{"formula": "Ti4Si2PbGe", "sg": "Pmmm, No. 47", "case": "2/2 SL", "xc": "LDA", "remark": "doubtful: the cells may differ in a second way, such as a distortion that only some of them made, so their differences needn't come from the stated change", "density of states N(E) averaged over approximately EF ± 0.4 eV [states/eV per atom]": 0.698}
{"formula": "TiSiGe2", "sg": "P-4m2, No. 115", "case": "2/2 SL", "xc": "PBE", "atomic volume [Å³/atom]": 23.6}
{"formula": "Sb3AlAs4", "sg": "Pmm2, No. 25", "xc": "PBE", "formation enthalpy [eV/atom]": -0.01}
{"formula": "Hf2CN", "sg": "C2/m, No. 12", "xc": "PBE", "density of states N(E) averaged over approximately EF ± 0.4 eV [states/eV per atom]": 0.230}
{"formula": "Au2Cu2In3Sn", "sg": "Pmm2, No. 25", "xc": "PBE", "atomic volume [Å³/atom]": 20.3}
{"formula": "YAgSn", "sg": "P63mc, No. 186", "xc": "AM05", "remark": "doubtful: it includes the strain energy of another functional's geometry", "formation enthalpy [eV/atom]": -0.65}
{"formula": "WSSe", "case": "isolated sheet, bilayer, 180° twist, Se on top of S", "xc": "vdW-DF", "remark": "doubtful", "valence band maximum below the vacuum level [eV]": 5.96}
{"formula": "InScSTe2", "case": "isolated sheet, double layer, 180° relative rotation, S over a deeper Te site", "xc": "PBE+D2", "remark": "doubtful", "electron affinity (EA) [eV]": 4.66}
{"formula": "CdZnSeS", "sg": "P3m1, No. 156", "xc": "PBEsol", "direction-averaged hole mass mh (harmonic mean) [m₀]": 0.246}
{"formula": "WSeTe", "case": "isolated sheet", "xc": "LDA", "calculated band gap Eg [eV]": 1.47}
{"formula": "FeNiB2", "sg": "Amm2", "xc": "PBE", "density of states N(E) averaged over approximately EF ± 0.4 eV [states/eV per atom]": 0.413, "spin polarisation near the Fermi level [%]": -1.52, "maximum site-projected spin moment [μ_B]": 1.107}
{"formula": "ordered PtGe0.5Si0.5", "sg": "Pmn21, No. 31", "xc": "PBE", "atomic volume [Å³/atom]": 16.1}
{"formula": "InGaSTe", "case": "isolated sheet, bilayer, 180° twist, S on top of Te", "xc": "LDA", "calculated band gap Eg [eV]": 0.78}
{"formula": "MgCdZn2Te4", "sg": "P3m1, No. 156", "case": "1/1 SL", "xc": "PBE+D3(BJ)", "direction-averaged hole mass mh (harmonic mean) [m₀]": 0.267}
{"formula": "silicon(IV) selenide", "sg": "Ibam, No. 72", "xc": "PBE+D3(BJ)", "CBM effective mass [m₀]": 0.57}
{"formula": "Mg2CdP2", "sg": "P-4m2", "xc": "PBE+D3", "formation enthalpy [eV/atom]": -0.35}